Simulation summary

gaseous GeMe(vinyl)⁺, doublet, cation of: methyl(vinyl)germanium by ωB97X-D3(BJ) => Hirshfeld charge on the Ge atom 0.69 e, Hirshfeld charge on the methyl ligand 0.13 e, Hirshfeld charge on the vinyl ligand 0.18 e, Hirshfeld spin population on the Ge atom 0.69, Hirshfeld spin population on the methyl ligand 0.16, Hirshfeld spin population on the vinyl ligand 0.14
H at an interstitial site in amorphous InGaZnO<sub>4</sub> formed by cooling at 3 K/ps, 168-atom sample no. 6, Fermi level at the conduction band minimum, against ½H2 by HISS (remark: a learned potential made the glass; the activation energy is too high, to judge by measurements) => lowest formation energy plus long-range migration barrier (charge +1) 0.66 eV
electron-impact production of I⁺ from gaseous PI with neutral P and 2 free electrons in the final state by CCSD(T)//ωB97X-D3(BJ) (remark: not checked against measurements) => thermochemical threshold energy at 0 K 12.26 eV
*CH<sub>3</sub>C → *CH<sub>2</sub>C + *H on the Al/Sc-terminated Al<sub>3</sub>Sc(111) facet by optB88-vdW//rev-vdW-DF2 (remark: not checked against measurements) => reaction energy (each species adsorbed separately) -0.10 eV
interstitial H in amorphous In-Ga-Zn oxide (In:Ga:Zn = 5:1:3), 168-atom sample no. 3 by DD-PBE0 + transition-state theory with r2SCAN prefactors (remark: a learned potential made the glass; the activation energy is too high, to judge by measurements) => log10 of the defect's diffusivity in cm²/s (charge +1, at 100 °C) -18.6, log10 of the defect's diffusivity in cm²/s (charge +1, at 200 °C) -15.1, log10 of the defect's diffusivity in cm²/s (charge +1, at 300 °C) -12.8, log10 of the defect's diffusivity in cm²/s (charge +1, at 400 °C) -11.2
gas-phase reaction PH2(iBu) → PH2 + iBu by a collision-limit estimate on ωB97M(2)//PBE0-D3(BJ) (remark: not checked against measurements) => log10 of an upper bound on the high-pressure rate constant in s⁻¹ (200 °C) -13.9, log10 of an upper bound on the high-pressure rate constant in s⁻¹ (300 °C) -8.1, log10 of an upper bound on the high-pressure rate constant in s⁻¹ (400 °C) -4.1
alpha-alumina [R-3c], C<sub>i</sub>, net spin 1 μB at charge +1 and 0 μB at charge 0, in a metastable form at charge 0 by HSE (remark: one charge is never the lowest (negative U)) => transition level above valence band (+1/0) 4.31 eV, transition level below conduction band (+1/0) 3.81 eV
β-Si<sub>3</sub>N<sub>4</sub>(0001) slab whose surface carries 6.0 F atoms and 6.0 NH species per nm², ligand transfer F* + Si(CH3)4 → CH3* + SiF(CH3)3, which hands CH3 to a top Si atom (originally bonded to 3 N and 1 F), 1.50 nm² cell by r2SCAN+rVV10 => zero-point correction to the activation barrier (from the adsorbed state) -0.04 eV, zero-point correction to the transition-state energy (relative to the separated reactants) -0.03 eV, zero-point correction to the adsorption energy before reaction 0.01 eV, zero-point correction to the reaction energy (from the separated reactants to the separated products) 0.01 eV
amorphous form of In<sub>2</sub>O<sub>3</sub>, O atom (bonded to 4 In; to 3 In without the defect; 3.33 Å from the defect) at an O vacancy (charge 0; the missing O was bonded to 3 In; nearest metals In at 1.8 Å, In at 1.8 Å, In at 2.5 Å, In at 3.4 Å and In at 3.7 Å) by LAK on r2SCAN geometries (remark: such values missed their lab check; a learned potential made the glass) => quadrupole coupling C_Q of ¹⁷O 3.30 MHz
hafnium silicate [I4<sub>1</sub>/amd], v<sub>Si</sub>, charge -4, atom: O with 2 Hf at 1.93 to 1.97 Å, 1.7 Å from the defect by PBEsol ΔSCF on r2SCAN geometries (remark: such values missed their lab check) => core-level O 1s binding-energy shift (relative to the perfect crystal) -3.13 eV
amorphous Ga-Zn-O with Ga:Zn = 5:1, Ga atom (bonded to 4 O; 3.34 Å from the defect) at an O vacancy (charge 0; the missing O was bonded to 2 Ga and 1 Zn; nearest metals Ga at 1.6 Å, Ga at 1.8 Å, Zn at 2.5 Å, Ga at 3.0 Å and Ga at 3.3 Å) by LAK on r2SCAN geometries (remark: such values missed their lab check; a learned potential made the glass) => quadrupole coupling C_Q of ⁷¹Ga -7.9 MHz
amorphous In-Ga oxide (In:Ga = 1:1), In atom (bonded to 4 O; to 5 O without the defect; 2.51 Å from the defect) at an O vacancy holding one H (charge +1; as H on metal; the missing O was bonded to 4 In; nearest metals In at 2.2 Å, In at 2.3 Å, In at 2.4 Å, In at 2.5 Å and In at 3.7 Å) by r²SCAN (remark: not checked against measurements; a learned potential made the glass; without the cell's charged background, about 0.2 eV higher per unit of positive charge; with the core hole its sign may differ) => initial-state In 1s binding-energy shift (relative to its element's mean in the defect-free film) 0.23 eV, initial-state In 1s binding-energy shift (relative to the same atom without the defect) 0.29 eV
aqueous [Y(C2H3O2)(H2O)6]²⁺, dodecahedral, singlet, ligand bound by 2 carboxyl O; ligand, in any protonation state: acetate by B3LYP-D4/C-PCM with no outer waters => shortest bond length from Y to the ligand's carboxyl O 2.367 Å, longest bond length from Y to the ligand's carboxyl O 2.401 Å, shortest bond length from Y to water 2.390 Å, longest bond length from Y to water 2.426 Å
splitting of a free CF<sub>3</sub>OCF<sub>3</sub> molecule into neutral CF<sub>3</sub>OCF<sub>2</sub> and F fragments, parent molecule: bis(trifluoromethyl) ether by r2SCAN-D4//ωB97X-D3(BJ) (remark: not checked against measurements) => bond dissociation energy at 0 K 5.25 eV
baddeleyite (zirconia), Zr<sub>i</sub>, charge +2, atom: Zr with 7 O at 2.12 to 2.48 Å and 2 Zr at 2.56 to 2.82 Å, part of the defect by r2SCAN ΔSCF (remark: such values missed their lab check, which had only other elements) => core-level Zr 3d binding-energy shift (relative to the perfect crystal) -1.82 eV, initial-state part of the Zr 3d shift (relative to the perfect crystal) -1.13 eV, final-state (screening) part of the Zr 3d shift (relative to the perfect crystal) -0.69 eV
amorphous HfO<sub>2</sub> surface bearing 6.7 OH groups per nm², reaction O-H* + HfI4 → O-HfI3* + HI at a full inhibitor layer of trimethoxy(propyl)silane (bound by Si(nPr)(OMe)3 + H* → SiC5H13O2* + CH4O; 2.5 per nm²), less one molecule per cell,, 1.19 nm² cell, gas at 10 Pa by transition-state theory on ωB97M-V//r2SCAN+rVV10 (remark: not checked against measurements; from a constrained structure, not a true saddle; one patch of a glass that a learned potential made; the constraint may raise the top; the true top may be higher; with estimated vibrations) => log10 of the net rate per site in s⁻¹, ignoring competing reactions (150 °C) -3.5, log10 of the net rate per site in s⁻¹, ignoring competing reactions (250 °C) -0.4, log10 of the net rate per site in s⁻¹, ignoring competing reactions (350 °C) 0.8